Calculated properties

PbSnO2 [P4mm], sheet, 1 layer; HSE06@PBE; calculated smallest direct gap: 3.531 eV
Li2TaSbO6 [R-3], (11-20) surface, 10.4 Å film; PW91; calculated smallest direct gap: 2.129 eV